substrate-free Hf₀.₅Zr₀.₅O₂ film with a thickness of 8 cation layers, cut parallel to the (011) plane of the polar Pca21 crystal, polar axis along c, alternating Hf and Zr planes, 3 HF adsorbed per 37 Å² surface cell on each side
functional: r²SCAN+rVV10
remark: not checked against measurements
vertical distance from cation layer 1 to cation layer 2, counted from the surface with positive bound charge: 1.652 Å
vertical distance from cation layer 2 to cation layer 3, counted from the surface with positive bound charge: 1.838 Å
vertical distance from cation layer 3 to cation layer 4, counted from the surface with positive bound charge: 1.784 Å
vertical distance from cation layer 4 to cation layer 5, counted from the surface with positive bound charge: 1.828 Å
vertical distance from cation layer 5 to cation layer 6, counted from the surface with positive bound charge: 1.763 Å
vertical distance from cation layer 6 to cation layer 7, counted from the surface with positive bound charge: 1.809 Å

gaseous Nb(NEt2)⁻, anion of: (diethylamido)niobium
functional: ωB97M-V//ωB97X-D3(BJ)
multiplicity of the electronic ground state: 4

As₂Se₃ (No. 12), Mg substituting for As, Wyckoff letter i, multiplicity 4, first shell of 6 Se, mean neighbour distance 2.68 Å, atoms exchanged with the pure elements
functional: r²SCAN+rVV10 with HSE06 band edges
remark: not checked against measurements
ΔHf (EF = E_VBM + Eg/2): -2.66 eV
ground-state defect charge for EF − EV = Eg/2: -1 e

the aqueous cleavage of the Si-Si bond of SiH2F-SiH3 (a cluster model of silicon) by HF2⁻, 3 further explicit waters, etchant at 1 mol/L, an alternative to the lowest path found, associative path
functional: PBE0-D3(BJ)/SMD//B3LYP-D4
remark: this method missed its lab check; rough, as a constrained structure stands in for a saddle
activation free energy at 25 °C (largest rise from the reactants or any earlier minimum): 74.7 kJ mol⁻¹

wurtzite AlN (P63mc), B on Al's site, charge +1, spin 1/2, about Cs symmetry, nucleus: Al with 4 N at 1.87 to 1.90 Å, 1.9 Å from the atom with the most spin
functional: PBEsol on HSE06 geometries
remark: the isotropic part lacks core polarization
isotropic hyperfine parameter a for ²⁷Al: -21.2 MHz
²⁷Al anisotropic hyperfine constant b (A∥ = a + 2b): 1.12 MHz

Zr + Lu system (two neutral atoms in free space), energetically lowest electronic state obtained
functional: scalar-relativistic r²SCAN
energy of the second-lowest electron configuration found relative to the lowest at r = 0.35 Å: 0.48 eV
energy of the second-lowest electron configuration found relative to the lowest at r = 0.45 Å: 0.79 eV
energy of the second-lowest electron configuration found relative to the lowest at r = 0.5 Å: 0.80 eV
energy of the second-lowest electron configuration found relative to the lowest at r = 0.6 Å: 0.21 eV
energy of the second-lowest electron configuration found relative to the lowest at r = 0.7 Å: 0.71 eV
energy of the second-lowest electron configuration found relative to the lowest at r = 0.8 Å: 0.16 eV

amorphous WO₃ surface bearing 4.1 OH groups per square nanometer, a model of the native oxide on W metal, tricarbonyl(trimethylenemethane)ruthenium adsorbed on a full inhibitor layer of acetic acid (bound by AcOH + OH* → C2H3O2* + H2O; 3.4 per nm²), in-plane cell area 1.46 nm²
functional: transition-state theory on optB88-vdW//r²SCAN+rVV10
remark: not checked against measurements; one patch of a glass that a learned potential made; with estimated vibrations
activation energy for molecular desorption from the Arrhenius equation at 250 °C: 0.74 eV
log10 of the rate constant for non-dissociative desorption in s⁻¹ at 150 °C: 8.7
log10 of the rate constant for non-dissociative desorption in s⁻¹ at 250 °C: 10.4
log10 of the rate constant for non-dissociative desorption in s⁻¹ at 350 °C: 11.5

amorphous Al2O3 on amorphous InGa3Zn2O8, mean line of the regular Al atoms inside the amorphous Al2O3 in a stack
functional: PBEsol on HSE06 geometries
remark: one small model of the interface; the frozen core made Al's shifts 12% off in test molecules
standard deviation of per-atom Al 2p shifts in the initial-state approximation: 0.30 eV

InGaZnO₄ (No. 10), N–vacancy defect pair (N(O)–V(In)), row-type Ga/Zn arrangement, net charge: +2, defect symmetry: C1
functional: RPBE at r²SCAN's lattice
average distance between the defect N atom and 2 neighboring O atoms: 1.279 Å

hexamethyldisiloxane adsorbed on α-cristobalite SiO2(101) with 4.9 single silanols per nm², adsorbed as the whole molecule, 0.61 per square nanometre
functional: r²SCAN+rVV10
remark: this method missed its lab check
E_ads (negative for stable adsorption): -0.86 eV

hydroxylated cubic bixbyite Y₂O₃(111) (3.1 bridging OH/nm²), Cl atom (in Cl3Hf; bonded to Hf, and to Y of the surface) of the adsorbed product of the step O-H* + HfCl4 → O-HfCl3* + HCl, adsorbed at a surface density of 0.52 × 10¹⁴ per cm²
functional: r²SCAN on r²SCAN+rVV10 geometries
remark: the product may have lower forms
ground-state QTAIM charge of Cl: -0.75 e
final-state partial charge on Cl from Bader analysis, including the charge of the core hole: 0.00 e
gain in QTAIM electron population of the adsorbate due to the core hole (exaggerates the charge transfer): 0.19

gaseous InH(NMe3), name: hydrido(trimethylamine)indium
functional: binary-encounter-Bethe (BEB) theory on Hartree-Fock orbitals with an ωB97M-V threshold
remark: not checked against measurements
total electron-impact ionization cross section at 50 eV: 14.7 Å²
total electron-impact ionization cross section at 70 eV: 15.4 Å²
total electron-impact ionization cross section at 100 eV: 14.9 Å²
total electron-impact ionization cross section at 200 eV: 11.9 Å²
total electron-impact ionization cross section at 500 eV: 7.09 Å²
total electron-impact ionization cross section at 1000 eV: 4.34 Å²

a-Al₂O₃ with a surface OH coverage of 7.2 per nm², reaction WOCl4 → WOCl3* + Cl* (with one of the surface's O pulled off it and onto the W in the product's settled form), in-plane cell area 1.11 nm²
functional: optB88-vdW//r²SCAN+rVV10
remark: r2SCAN+rVV10 missed its lab check on barriers; a higher saddle may lie on the way; one patch of a glass that a learned potential made; other bonds change too; the slab has a lower form
transition-state energy relative to the separated reactants: -1.02 eV

adsorbed CH₃NCH₂ on Si-terminated CoSi₂(111)
functional: detailed balance with unit sticking on optB88-vdW//rev-vdW-DF2
remark: the same calculation in rev-vdW-DF2 missed its lab check on binding energies
log10 of the rate constant for desorption in s⁻¹ at 200 °C: 3.4
log10 of the rate constant for desorption in s⁻¹ at 300 °C: 6.0
log10 of the rate constant for desorption in s⁻¹ at 400 °C: 7.8

ZnO, Se substituting for O, uncharged defects, concentration 1×10^20 cm^-3
functional: PBEsol (partly with r²SCAN force constants) + T-matrix and Boltzmann transport
remark: the same calculation in r2SCAN missed its lab check; the longest shear waves are probably too slow
mean phonon-defect scattering rate τ⁻¹ at a frequency of 0.5 THz: 0.033 ns⁻¹
mean phonon-defect scattering rate τ⁻¹ at a frequency of 1 THz: 0.90 ns⁻¹

bare NiAl(110), C atom (in CO; bonded to O, and to Ni of the surface) of reacted Cr(CO)6 (split into C5CrO5 (on Al and Ni) and CO (on Ni)), coverage 1.08 per nm²
functional: PBEsol ΔSCF on r²SCAN+rVV10 geometries
remark: its lab check passed, but had no case like this; other products may be lower
C 1s XPS peak position on a Fermi-referenced binding-energy scale calibrated with one measured line: 286.18 eV

slab model of the tetragonal ZrO₂ (110) surface (P42/nmc, free-standing, 4 cation layers), hkl in the 3.6 × 3.6 × 5.2 Å cell setting, 2 H₂O/26 Å² adsorbed on each face
functional: HSE06 on r²SCAN+rVV10 geometries
remark: not checked against measurements; sensitive to the arrangement of H; the k-mesh can miss a band edge
two-surface average ionization energy (IE): 6.71 eV
electron affinity χ (two-surface average): 0.86 eV
calculated VBM–CBM gap (counting any surface states): 5.84 eV

pristine W(110), bis(ethylcyclopentadienyl)ruthenium adsorbed on a full inhibitor layer of 3-hexyne (bound by hexyne → C6H9* + ½ H2; 3.4 per nm²), less one molecule per cell,, in-plane cell area 1.48 nm²
functional: transition-state theory on rev-vdW-DF2//r²SCAN+rVV10
remark: not checked against measurements; with estimated vibrations
activation energy for molecular desorption from the Arrhenius equation at 250 °C: 0.66 eV
log10 of the rate constant for non-dissociative desorption in s⁻¹ at 150 °C: 10.4
log10 of the rate constant for non-dissociative desorption in s⁻¹ at 250 °C: 11.9
log10 of the rate constant for non-dissociative desorption in s⁻¹ at 350 °C: 12.9

pristine Ru(0001), reaction PhCOOH → C7H5O2* + H* (by O-H scission; PhCOOH = benzoic acid), in-plane cell area 1.01 nm²
functional: RPBE//r²SCAN+rVV10
remark: r2SCAN+rVV10 missed its lab check on barriers
activation energy Ea referenced to the adsorbed state: 0.52 eV
transition-state energy relative to the separated reactants: 0.14 eV

L12 Al₃Sc, (111) single crystal, in-plane transport perpendicular to [101̄], fully diffuse surface scattering (p = 0)
functional: r²SCAN + a Boltzmann size-effect model
remark: not checked against measurements; its bulk resistivity comes from a calculation that missed its lab check
295 K resistivity of a square nanowire, 5 nm × 5 nm cross-section: 31.1 uOhm cm
295 K resistivity of a square nanowire, 10 nm × 10 nm cross-section: 18.8 uOhm cm
295 K resistivity of a square nanowire, 20 nm × 20 nm cross-section: 12.3 uOhm cm

wurtzite GaN with Sr on 4.17% of the cation sites and Zr on 4.17% of the cation sites, stress-free, one quasi-random Ga44Sr2Zr2N48 cell
functional: DFT-r2SCAN
remark: not checked against measurements
stiffened longitudinal acoustic velocity along c: 7.56 km s⁻¹

pyrrole adsorbed on amorphous Si3N4 with 4.3 NH2 and 4.3 NH per nm², adsorbed as the whole molecule, 0.86 per square nanometre
functional: rev-vdW-DF2//r²SCAN+rVV10
remark: not checked against measurements; one small patch, and a learned potential made the glass; the surface is metastable, as it has a lower form
E_ads (negative for stable adsorption): -0.71 eV

interstitial H in amorphous In-Ga-Zn-O with an In:Ga:Zn atomic ratio of 2:2:1, 168-atom model no. 4
functional: r²SCAN + transition-state theory
remark: a learned potential made the glass; the activation energy is too high, to judge by measurements
trap-limited defect diffusivity at 100 °C as log10(D in cm²/s), EF at the CBM, trapping in charge state -1: -18.9
trap-limited defect diffusivity at 200 °C as log10(D in cm²/s), EF at the CBM, trapping in charge state -1: -15.4
trap-limited defect diffusivity at 300 °C as log10(D in cm²/s), EF at the CBM, trapping in charge state -1: -13.1
trap-limited defect diffusivity at 400 °C as log10(D in cm²/s), EF at the CBM, trapping in charge state -1: -11.6

the gas-phase dissociative ionization e⁻ + SeO2(OH)2 → SeO2(OH) + OH⁺ + 2 e⁻
functional: PBE0-D3(BJ)//ωB97X-D3(BJ)
remark: not checked against measurements
thermochemical threshold at 0 K: 15.64 eV